formula  theory  trap depth of the first electron [eV]  first-electron relaxation energy [eV]  U_eff [eV]
complex of a 4-fold coordinated vacancy with neighboring Zr and Mg atoms in polar HfO₂ under Δμ(O) = −2 eV conditions  VASP (PBEsol, Makov-Payne)  1.20  1.06  0.369